Calculations on a single Mo adatom at a B step (with a triangular microfacet) of Zr(0001) with RPBE (remark: the adatom is metastable, as it's lower once it enters or rearranges the surface; the program warned about an electronic state; the slab's magnetism may be an artefact) yield an energy change for attachment to the step from the lower terrace, relative to the terrace site of -1.211 eV.
Calculations on gaseous AlMe3(thf) (name: trimethyl(tetrahydrofuran)aluminium) with binary-encounter-Bethe (BEB) theory on G0W0 levels//ωB97X-D3(BJ) (remark: not checked against measurements) yield a peak position of the electron-impact ionization cross section of 72 eV.
Calculations on B3-type Zn0.67Mg0.33O:La with cation-site occupancies of 4.17% La and 2.08% compensating vacancies (fully relaxed, single Zn29Mg16La2O48 SQS) with r2SCAN+rVV10 yield an effective CN of Zn of 4.0, a mean bond distance of Zn to its bonded neighbours of 1.972 Å, an effective CN of Mg of 4.0, a mean bond distance of Mg to its bonded neighbours of 1.963 Å, an effective CN of La of 4.1 and a mean bond distance of La to its bonded neighbours of 2.314 Å.
Calculations on a cluster of 5 palladium atoms on adsorbate-free CoSi2(111) whose surface is a Si-Co-Si trilayer (lowest-energy isomer identified, without surface reaction) with r2SCAN+rVV10 (remark: this method missed its lab check; a larger cell may hold a lower, longer shape; this method wrongly makes the bulk metal magnetic) yield an E_form per atom (vs. bulk metal) of -0.57 eV.